[DFT-r2SCAN] CaNi₅ in P6/mmm: ε2^inter(3 eV) = 11, ε2^inter(5 eV) = 5.1
[DFT-r2SCAN] ScHf₂Al₆ in P6/mmm: DOS at EF with SOC = 0.33 per eV per atom, spin-orbit-corrected cohesive energy E_coh = 4.61 eV/atom
[r²SCAN+rVV10] Y4Te2SeS in P2/m: DOS at EF with SOC = 0.31 per eV per atom
[DFT-r2SCAN] Ca₂Pt₃Cu in R-3m: theoretical Eg^SOC = 0.00 eV
[DFT-r2SCAN] Y₄InAl₃ in P4/mmm: ε2^inter(0.5 eV) = 18, ε2^inter(0.75 eV) = 15, ε2^inter(1 eV) = 25, ε2^inter(1.25 eV) = 33, ε2^inter(1.5 eV) = 39, ε2^inter(2 eV) = 29
[r²SCAN+rVV10] AuAlTe₂ in P4₂/m: minimum Au–Te interatomic distance = 2.59 Å, minimum Al–Te interatomic distance = 2.66 Å
[DFT-r2SCAN] Li₂AuGe in F-43m: formation enthalpy = -0.50 eV/atom
[DFT-r2SCAN] SrBiO(BO3) in C2/m: ⟨V_Bader⟩(Sr) = 17.1 Å³, ⟨V_Bader⟩(Bi) = 18.9 Å³, ⟨V_Bader⟩(B) = 1.5 Å³, ⟨V_Bader⟩(O) = 15.2 Å³
[r²SCAN+rVV10] K₃Tl₃SrI₈ in R-3m: minimum Sr–I interatomic distance = 3.29 Å, minimum K–I interatomic distance = 3.48 Å, minimum Tl–I interatomic distance = 3.49 Å
[DFT-r2SCAN] CaHfGe2O7 in C2: CBM effective mass = 0.47 m₀
[r²SCAN+U] LiMn(PO4)(OH) in P-1: lithium electric field gradient (Vzz) = 0.063 ×10²¹ V/m², Li-site field-gradient asymmetry parameter = 0.89, magnitude of the Li quadrupole coupling constant = 0.061 MHz, Li NQR frequency ν_NQR (highest line) = 0.034 MHz, hydrogen electric field gradient (Vzz) = 3.03 ×10²¹ V/m², H-site field-gradient asymmetry parameter = 0.10
[DFT-r2SCAN] HfNb2Pd in P4mm: product of resistivity and electron mean free path along the least favourable axis = 15.7 ×10⁻¹⁶ Ω m²